At the r2SCAN level, the hcp Ru(0001)/MnP-type PdSi(010) interface (layers listed bottom to top, 16:3 commensurate supercell, up to 1.6% strain, close-packed directions misaligned by 9° between successive crystals) (remark: an idealized interface; a lower structure may exist) shows a Ru–PdSi interlayer spacing (Ru bottom, PdSi top) of 2.19 Å, a nearest-neighbor Ru-Si separation between the lower Ru and the upper PdSi of 2.35 Å and a nearest-neighbor Ru-Pd separation between the lower Ru and the upper PdSi of 2.70 Å.
According to r2SCAN, the fcc Cu(111) / fcc Al(111) junction (listed from the bottom up, matched at 9:7 surface cells, strained by up to 0.7%, each crystal's close-packed rows turned from the last one's by 19°) (remark: an idealized interface) has an interlayer separation d (lower Cu/upper Al) of 2.16 Å and a shortest Cu–Al distance across the interface between the lower Cu and upper Al slabs of 2.38 Å.